| formula | symmetry | theory | highest zone-centre vibration of the computed cell [cm⁻¹] | energy of mixing from RuCo4Ga3 and RuCo4In3 in the P4/mmm structure [meV/atom] |
|---|---|---|---|---|
| RuCo4In2Ga | I4mm, tetragonal | PET-OMat-S (machine-learned potential) | 239.6 | 39.78 |